Q: What does rev-vdW-DF2//r²SCAN+rVV10 give for the reaction N-H* + Hf(OiPr)4 → N-Hf(OiPr)3* + iPrOH (Hf(OiPr)4 = tetraisopropoxohafnium) at a full inhibitor layer of acetylacetone (enol) (bound by Hacac + NH2* → C5H7O2* + NH3; 3.4 per nm²), less one molecule per cell, on amorphous Si3N4 with 4.3 NH2 and 4.3 NH per nm² (1.16 nm² cell) (remark: not checked against measurements; its edge-sharing tetrahedra may be unusually reactive; one patch of a glass that a learned potential made; the slab has a lower form)?
A: The E(separated products) − E(separated reactants) is 1.33 eV.

Q: What does LAK on r²SCAN geometries give for an In atom (bonded to 5 O; 3.87 Å from the defect) at interstitial H (charge -1; as H on metal; nearest metals Ga at 1.7 Å, Zn at 1.7 Å, Ga at 3.0 Å, In at 3.3 Å and Ga at 3.4 Å) in glassy InGaZnO$_4$ (remark: such values missed their lab check, which had only other elements; a learned potential made the glass; the structure isn't a minimum in HSE06; usually not the lowest form at this charge)?
A: The quadrupole coupling constant C_Q of ¹¹⁵In is -231 MHz.

Q: What does r²SCAN with HSE06 band edges give for interstitial Al in FeSi-type RuSi [P213] (in the growth that favours it most, with chemical potentials relative to the elements of -1.06 eV for Al) (remark: an unsure finite-size correction; a lower state may be missing; not checked against measurements)?
A: The defect formation energy of the +3 charge state for E$_F$ at the valence band edge is 4.04 eV, the defect formation energy of the +2 charge state for E$_F$ at the valence band edge is 4.39 eV and the defect formation energy at mid-gap is 5.13 eV.

Task: estimate the transition-state theory on rev-vdW-DF2//r²SCAN+rVV10 result for the reaction O-H* + HfCp(NMe2)3 → O-Hf(C5H5)(NMe2)2* + HNMe2 (HfCp(NMe2)3 = (cyclopentadienyl)tris(dimethylamido)hafnium) at a full inhibitor layer of CF3COOH (bound by CF3COOH + OH* → C2O2F3* + H2O; 4.2 per nm²) on amorphous HfO2 with 6.7 OH per nm² (1.19 nm² cell, gas at 10 Pa) (remark: not checked against measurements; a surface atom is drawn up, over an unknown barrier; an unconfirmed saddle; one patch of a glass that a learned potential made; with estimated vibrations).
Answer: lg(r$_{net}$ / s⁻¹) per site, competing pathways excluded, T = 150 °C -17.9, lg(r$_{net}$ / s⁻¹) per site, competing pathways excluded, T = 250 °C -15.3 and lg(r$_{net}$ / s⁻¹) per site, competing pathways excluded, T = 350 °C -13.6

Q: What does r2SCAN meta-GGA give for the 11 O atoms (those within 4 Å of the defect) at interstitial H (charge -1; as H on metal; nearest metals Zn at 1.7 Å, Zn at 1.7 Å, Zn at 2.6 Å, Zn at 2.6 Å and Zn at 2.7 Å) in amorphous In-Zn oxide (In:Zn = 1:3) (remark: not checked against measurements; a learned potential made the glass; usually not the lowest form at this charge; without the cell's charged background, about 0.2 eV higher per unit of positive charge)?
A: The initial-state ⟨E$_B$(defect) − E$_B$(no defect)⟩ for the O 1s level of the same atoms is -0.19 eV.

Task: estimate the r2SCAN meta-GGA result for an excess oxygen atom in a-Ta$_4$N$_5$ (in one cell, at the highest saddle of the easiest endless path, with nearby atoms Ta 1.96, Ta 2.05, Ta 2.11, N 2.15 Å away, without zero-point energy) (remark: not checked against measurements; for H in metallic glasses such barriers are mostly above the measured ones; a learned potential made the glass).
Answer: permeability activation energy E$_Φ$ per atom referenced to ³O$_2$(g) -1.51 eV

Q: What does r²SCAN ΔSCF on r²SCAN+rVV10 geometries give for a surface Ni atom (bonded to 4 Si, and to C and Al of the adsorbate; 0.4 Å above the adsorbate-free surface's top heavy atom) beside intact adsorbed AlEt3 on NiSi(010) (clean surface, Pnma indexing, b = shortest axis) (coverage 0.89 per nm²) (remark: its lab check passed, but had no case like this; the thin slab distorts; the surface is metastable, as it has a lower form; its calibration, in a metal, may not carry over; at best metastable, as a reacted form is lower)?
A: The E$_B$(Ni 2p3/2) (E$_F$ = 0, calibrated to one experimental line) is 853.22 eV.

Q: What does rev-vdW-DF2 give for the step with initial state cyclo[C(CH$_2$CH$_3$)(O)CHCCHCHCH]* and final state CH$_3$CH$_2$C(O)CHCCHCHCH* on Ru (0001) (remark: this method missed its lab check)?
A: The activation barrier relative to the adsorbed reactant is 0.84 eV.

Q: What does r²SCAN-D4//PBE0-D3(BJ) give for the gas-phase reaction GeCl3(OEt) → GeCl3 + OEt (remark: not checked against measurements)?
A: The reaction enthalpy for bond cleavage at 298 K is 327.4 kJ mol⁻¹.

Q: What does r2SCAN meta-GGA give for a defect pair of O-site F and O-site Cl in alpha-aluminum oxide (charge 0) (remark: such values missed their lab check, which had only other elements)?
A: The Al 2p binding energy shift relative to defect-free bulk in the initial-state approximation (single atom 3.4 Å from the defect centre) is -0.36 eV and the Al 2p binding energy shift relative to defect-free bulk in the initial-state approximation (single atom 3.8 Å from the defect centre) is 0.28 eV.

Task: estimate the r²SCAN-D4//ωB97X-D3(BJ) result for the product complex of the gas-phase protolysis Pt(acac)2 + HCl → Pt(acac)Cl + Hacac (singlet; Hacac: acetylacetone (enol), acac: acetylacetonate) (remark: not checked against measurements).
Answer: relative enthalpy at 298 K (vs. separated reactants) -53.9 kJ mol⁻¹

Task: estimate the ωB97M-V//ωB97X-D3(BJ) result for dissociative electron attachment to gas-phase TiH$_3$(SH) producing TiH$_3$⁻ and SH (remark: not checked against measurements; unsure, as CCSD(T) disagrees).
Answer: 0 K thermochemical limit for the reaction 1.89 eV